Within r²SCAN, monoclinic SnCoSc4 in C2/c is found to have a mean Bader charge (Sc) of 1.25 e, a mean Bader charge (Co) of -2.58 e and a mean Bader charge (Sn) of -2.44 e.